In3AlAs4 (P-43m), Te on As's site, an ordered alloy; r²SCAN+rVV10; Q_Bader(Te), q = +1: -0.86 e